Simulation summary

compound & case & theory & Mn IAO atomic charge [e] & mean intrinsic atomic orbital (IAO) charge per NH$_2$OH ligand [e] & average net charge per water ligand from IAO population analysis [e] & most positive H atomic charge (IAO) [e] & spin population at the Mn center \\
\hline
[Mn(NH$_2$OH)$_2$(H$_2$O)$_4$]²⁺ dissolved in water & octahedral, sextet, ligand bound by 1 O on N and 1 amine N, protonated at O on N and amine N; ligand, in any protonation state: hydroxylamine & ωB97M-V/SMD//B3LYP-D4 with no outer waters & 1.45 & 0.10 & 0.09 & 0.436 & 4.80 \\